Crystal; Symmetry; Case; Theory; Result
CrSe8Ta3; -; atomically thin sheet; LDA; "mean distance to the closest neighbouring atom 2.494 Å; thickness t measured between outermost atomic centres 3.354 Å; unit cell dimension a 3.393 Å; b lattice parameter 11.60 Å; average distance from the Cr site to its 6 nearest neighbors 2.468 Å"
CdI2-type HfSe2; -; ε_biax = -4.5% in the (0001) plane, all other strains zero; PBE+D3(BJ); "mean distance to the closest neighbouring atom 2.635 Å; shortest bond length from Hf to its first coordination sphere 2.635 Å; distance from Hf to its farthest first-shell neighbor 2.635 Å"
Fe3Ga; Fm-3m; on the lattice of Fe3Si; PBEsol; "mean distance to the closest neighbouring atom 2.406 Å; average distance from the Ga site to its 8 nearest neighbors 2.406 Å"
CdHgSSe; #160; under uniaxial strain of +2.4% in the [0001] direction, other dimensions fixed; PBEsol; "mean distance to the closest neighbouring atom 2.582 Å; shortest bond length from S to its first coordination sphere 2.552 Å; distance from S to its farthest first-shell neighbor 2.588 Å"